Computed values

reaction Ru(cymene)(chd)* → Ru(chd)* + cymene* on Ru(0001) precovered with 5.0 O per nm², 1.59 nm² cell, chd: 1,3-cyclohexadiene, cymene: p-cymene
functional: rev-vdW-DF2
remark: this method missed its lab check on clean surfaces' barriers; the clean surface's value is doubtful; DFT didn't follow the whole path
difference in gas-referenced transition-state energy between the covered and clean surfaces (covered − clean): 0.25 eV

NH3* dissociation to NH2* and H* on the Ir(111) surface at a Cp precoverage of 1.9 nm⁻², in-plane cell area 1.61 nm²
functional: RPBE//rev-vdW-DF2
remark: the layer has a lower arrangement that the search missed; the clean surface's cell may differ in width
difference in gas-referenced transition-state energy between the covered and clean surfaces (covered − clean): 0.26 eV